Q: What does DFT (PBEsol) give for AlNPSb (#17) (lattice fixed to that of GaAlNP)?
A: The DOS within ~0.2 eV of E_F is 0.169 states/eV per atom.

Q: What does DFT (r2SCAN) give for Sn2ZrS3Te3 (P3m1)?
A: The DOS within ~0.2 eV of E_F is 0.204 states/eV per atom.

Task: estimate the HSE12s result for Ag5CaSi (#123).
Answer: DOS within ~0.2 eV of E_F 0.236 states/eV per atom

Q: What does DFT (PBEsol) give for LaScTe (#129) (remark: doubtful: the average over energy may be far from the value at the Fermi level itself, and can even change the other way)?
A: The DOS within ~0.2 eV of E_F is 0.872 states/eV per atom.

Q: What does hybrid DFT (HSE06) give for AgPd2W (#123)?
A: The DOS within ~0.2 eV of E_F is 0.347 states/eV per atom, the mean magnitude of the group velocity on the Fermi surface is 7.116 10⁵ m/s, the Voigt–Reuss–Hill shear modulus is 73.88 GPa, the E_VRH is 194.5 GPa, the single-crystal elastic constant C11 is 338.9 GPa and the single-crystal elastic constant C12 is 85.27 GPa.

Q: What does r2SCAN+SOC give for CrGe2 (I4/mmm)?
A: The DOS within ~0.2 eV of E_F is 0.138 states/eV per atom.

Q: What does DFT (r2SCAN) give for L13 CuPt3?
A: The DOS within ~0.2 eV of E_F is 0.777 states/eV per atom, the mean magnitude of the group velocity on the Fermi surface is 5.321 10⁵ m/s, the direction-averaged Drude plasma frequency is 7.476 eV and the orientation-averaged ρλ product is 6.038 10⁻¹⁶ Ω m².

Task: estimate the rev-vdW-DF2 result for LaZnGe (Imma).
Answer: DOS within ~0.2 eV of E_F 0.662 states/eV per atom

Task: estimate the r2SCAN-L result for MgOSc3 (#221).
Answer: DOS within ~0.2 eV of E_F 0.542 states/eV per atom

Q: What does optB88-vdW give for vulcanite CuTe (#59) (remark: doubtful)?
A: The DOS within ~0.2 eV of E_F is 0.431 states/eV per atom.

Q: What does HISS give for AgMoZr2 (#123)?
A: The DOS within ~0.2 eV of E_F is 0.645 states/eV per atom and the mean magnitude of the group velocity on the Fermi surface is 4.661 10⁵ m/s.

Task: estimate the DFT (LDA) result for BaCdNi2 (#166).
Answer: DOS within ~0.2 eV of E_F 0.620 states/eV per atom and mean magnitude of the group velocity on the Fermi surface 4.789 10⁵ m/s